DFT results

- Tl2GeCl3I3 in R3m: DFT-PBE a 7.895 Å, unit-cell parameter c 18.40 Å, volumetric mass density 4.856 g/cc, average nearest-neighbour interatomic distance 2.714 Å, average bond length from Tl to its 12 closest atoms 3.887 Å
- monoclinic indium aluminum arsenide (In₂AlAs₃) in Cc, (010) facet, 12.8 Å thin film: DFT-PBEsol calculated E_gap 0.9 eV
- In5P2AsSb2 in R3m, (11-20) surface, 8.7 Å film: HSE03 calculated E_gap 1.3 eV
- Ga₆TeSe₅, two-dimensional structure: AM05 (remark: doubtful) valence band maximum below the vacuum level 5.5 eV
- trigonal NbSSe in P3m1, two-dimensional structure, 2 ML: DFT-PBE mean density of states in a window of roughly ±0.2 eV centred on E_F 0.620 states/eV per atom
- rhombohedral indium gallium zinc oxide (InGaZnO₄) in R3m, mercury incorporated on the gallium sublattice (Hg_Ga), sublattice concentration 1/4: DFT-PBEsol a 3.376 Å, unit-cell parameter c 25.80 Å, average of the 5 shortest interatomic distances from the doping site 2.153 Å, change in average atomic volume 3.573 %
- tetragonal MoSrO₄ (001) surface, 12.2 Å thin film: DFT-PBEsol valence band maximum below the vacuum level 7.2 eV
- GeSi₃H, two-dimensional structure, outermost H replaced by Br: DFT-PBEsol electron affinity (EA) 4.9 eV
- diamond cubic Si in Fd3̄m: DFT-PBEsol calculated largest E_g near the Fermi energy 0.490 eV, calculated E_LUMO − E_HOMO 0.490 eV; vs expt.: band gap 1.1 eV (diamond structure, 0 K)
- hexagonal nickel germanide (Ni₂Ge) in P6₃/mmc, (112̄0) facet, 6.0 Å thin film: DFT-PBEsol mean density of states in a window of roughly ±0.2 eV centred on E_F 0.708 states/eV per atom
- hexagonal rhenium carbide (Re₂C) in P6₃/mmc, (101̄0) facet, 7.4 Å thin film: DFT-PBEsol mean density of states in a window of roughly ±0.2 eV centred on E_F 0.594 states/eV per atom
- orthorhombic Nb₂Ta₂AsP₃ in Pmm2, silicon incorporated on the phosphorus sublattice (Si_P) (next to 6 Nb), 16.7% Si substitution: AM05 (remark: doubtful) mean density of states in a window of roughly ±0.4 eV centred on E_F 0.329 states/eV per atom
- trigonal Cd₃Se₂Te (112̄0) surface in P3m1, 4.4 Å thin film: DFT-PBE electron affinity (EA) 3.4 eV
- orthorhombic Sn₂GeSiO₈ in Cmm2, neutral oxygen vacancy defect (Vac_O) (site 3 of 4), 24-atom host supercell, chemical potentials taken from the elemental phases: DFT (LDA) (remark: doubtful: it includes the strain energy of another functional's geometry) E_f 4.3 eV
- B-Nb₂O₅ in C2/c, neutral niobium vacancy defect (Vac_Nb), 28-atom supercell: DFT-PBE calculated largest E_g near the Fermi energy 1.660 eV, calculated E_LUMO − E_HOMO 0.000 eV; vs expt.: Nb2O5 (phase not stated): band gap 3.4 eV (n-type)
- tetragonal magnesium cobalt nickel carbide (Mg₂Co₃Ni₃C₂) in P4̄m2, neutral cobalt on the magnesium site (Co_Mg) (next to 4 Co and 8 Ni), 40-atom host supercell, chemical potentials taken from the elemental phases: PET-OMat-S (machine-learned potential) E_f 1.8 eV
- tetragonal TiHf₃C₂N₂ (110) surface in P4mm, 4.5 Å thin film: DFT-PBE average nearest-neighbour interatomic distance 2.154 Å, slab thickness between the outermost nuclei 2.421 Å, shortest nearest-neighbor distance 2.063 Å
- trigonal Ga₃NAs₂ in P3m1, silicon incorporated on the arsenic sublattice (Si_As) (site 2 of 2), sublattice concentration 1/8: DFT-PBEsol a 3.724 Å, unit-cell parameter c 9.312 Å, average of the 4 shortest interatomic distances from the doping site 2.337 Å, change in average atomic volume -0.612 %
- monoclinic Ge₅Si₇ in Cm, neutral germanium vacancy defect (Vac_Ge) (site 2 of 5), 36-atom supercell, Ge-rich conditions: TPSS (remark: doubtful: it includes the strain energy of another functional's geometry) E_f 3.3 eV
- trigonal B₂AlAsSb₂ in P3m1, neutral antimony on the arsenic site (Sb_As), 24-atom supercell: DFT-PBE calculated largest E_g near the Fermi energy 0.423 eV, calculated E_LUMO − E_HOMO 0.423 eV
- monoclinic In₂Ge₂O₇ (110) surface, 15.9 Å thin film: DFT-PBEsol (remark: doubtful: it includes the strain energy of another functional's geometry) surface energy γ 1.1 J/m²
- orthorhombic intermetallic IrNi₂Au (110) surface in Pmmm, 6.5 Å thin film: DFT-PBEsol calculated E_gap 0.0 eV
- tetragonal intermetallic NiAg₂Al₃ in P4/mmm, neutral aluminum on the nickel site (Al_Ni), 24-atom host supercell, chemical potentials taken from the elemental phases: DFT-PBE E_f 2.7 eV
- niobium hydride (NbH), film, in (001) orientation,, about 8 Å thick, with chlorine in place of the outermost hydrogen: DFT-PBE mean density of states in a window of roughly ±0.2 eV centred on E_F 1.135 states/eV per atom
- monoclinic SnGeBi₄Te₈ in Cm, two-dimensional structure, thickness 1 layer: PBE+D3(BJ) (remark: doubtful) electron affinity (EA) 4.8 eV
- tetragonal ZrTiCN (110) surface in P4/mmm, 4.5 Å thin film: DFT-r2SCAN average nearest-neighbour interatomic distance 2.126 Å, slab thickness between the outermost nuclei 2.248 Å, shortest nearest-neighbor distance 2.030 Å
- monoclinic sodium silver chloride (Na₄AgCl₅) in C2/m: HSE06@PBE calculated largest E_g near the Fermi energy 4.288 eV, calculated E_LUMO − E_HOMO 4.288 eV
- Lu in P63/mmc, (0001) surface, 10.7 Å film: DFT-PBEsol work function 3.4 eV; vs expt.: Lu (hcp, P63/mmc): work function 3.3 eV
- C40 TaSi₂, gallium incorporated on the silicon sublattice (Ga_Si), 16.7% Ga substitution: DFT-PBE mean density of states in a window of roughly ±0.4 eV centred on E_F 0.247 states/eV per atom
- hexagonal cadmium sulfide (CdS) in P6₃/mmc, (112̄0) facet, 11.5 Å thin film: DFT (LDA) valence band maximum below the vacuum level 6.3 eV; vs expt.: CdS (P63mc): ionisation energy 7.21 eV
- LiHg3 in P63/mmc: r2SCAN+D3(BJ) (remark: doubtful) mean density of states in a window of roughly ±0.4 eV centred on E_F 0.252 states/eV per atom
- monoclinic potassium lithium manganese oxide (KLiMnO₂) in C2/m: DFT (LDA) a 10.68 Å, cell length b 3.335 Å, unit-cell parameter c 8.132 Å